Simulation summary

AsSb3Se8 [Cm, no. 8] by PET-MAD-S 1.6+D3(BJ) (machine-learned potential) => Γ-point frequency of the computational cell's topmost phonon branch 265.0 cm-1, ΔE_mix vs. C2/m AsSe2 and C2/m SbSe2 4.717 meV/atom
NbPt3S8 [P-3m1] by HSE06+D3(BJ) => Γ-point frequency of the computational cell's topmost phonon branch 368.1 cm-1
Co4FeSi3 [Cmmm, no. 65] by DFT-LDA (remark: doubtful) => Γ-point frequency of the computational cell's topmost phonon branch 480.5 cm-1, spin-orbit-induced magnetic anisotropy energy (positive for an easy axis) -0.010 meV/atom, MAE density (easy axis if positive) -0.168 MJ/m³, element-resolved orbital moment for the most magnetic element 0.006 μB
LuScMn2Fe2C4 [C2] by MACE-MPA-0 (machine-learned potential) => Γ-point frequency of the computational cell's topmost phonon branch 761.8 cm-1, ΔE_mix vs. F222 LuScMn4C4 and F222 LuScFe4C4 6.343 meV/atom